[DFT (r2SCAN)] Mg2PN3 (Cmc21): relative change in cell parameter a (%) for a relative volume change of 1% = 0.26, axial strain ε_b (%) at a volume strain of 1% = 0.24, axial strain ε_c (%) at a volume strain of 1% = 0.49
[DFT (r2SCAN)] trigonal V2MgAg2BaO8 (P-3): relative change in cell parameter a (%) for a relative volume change of 1% = 0.25, axial strain ε_c (%) at a volume strain of 1% = 0.50
[DFT (r2SCAN)] hexagonal Pb3NiY5 (P6_3/mcm): relative change in cell parameter a (%) for a relative volume change of 1% = 0.25, axial strain ε_c (%) at a volume strain of 1% = 0.50
[r2SCAN+rVV10] rhombohedral Mg4TeSe3 (R3m): relative change in cell parameter a (%) for a relative volume change of 1% = 0.34, axial strain ε_c (%) at a volume strain of 1% = 0.32
[DFT (r2SCAN)] KNaPrTaO5 (P4/nmm): relative change in cell parameter a (%) for a relative volume change of 1% = 0.25, axial strain ε_c (%) at a volume strain of 1% = 0.49
[r2SCAN+U] calcite-type iron(III) borate (R-3c): relative change in cell parameter a (%) for a relative volume change of 1% = 0.23, axial strain ε_c (%) at a volume strain of 1% = 0.54
[DFT (r2SCAN)] BaCu(SeO3)2 (C2/c): relative change in cell parameter a (%) for a relative volume change of 1% = 0.68, axial strain ε_b (%) at a volume strain of 1% = 0.22, axial strain ε_c (%) at a volume strain of 1% = 0.09
[DFT (r2SCAN)] AgCuGa2O4 (P-6m2): relative change in cell parameter a (%) for a relative volume change of 1% = 0.41, axial strain ε_c (%) at a volume strain of 1% = 0.18
[DFT (r2SCAN)] Chevrel-phase Mo3Se4: relative change in cell parameter a (%) for a relative volume change of 1% = 0.39, axial strain ε_c (%) at a volume strain of 1% = 0.23
[DFT (r2SCAN)] monoclinic Pt3NiSi4 (P2_1/m): relative change in cell parameter a (%) for a relative volume change of 1% = 0.32, axial strain ε_b (%) at a volume strain of 1% = 0.35, axial strain ε_c (%) at a volume strain of 1% = 0.33
[DFT (r2SCAN)] hexagonal NiMn3 (P6_3/mmc): relative change in cell parameter a (%) for a relative volume change of 1% = 0.33, axial strain ε_c (%) at a volume strain of 1% = 0.35
[DFT (r2SCAN)] monoclinic Ga7BN8 (Cm): relative change in cell parameter a (%) for a relative volume change of 1% = 0.32, axial strain ε_b (%) at a volume strain of 1% = 0.35, axial strain ε_c (%) at a volume strain of 1% = 0.33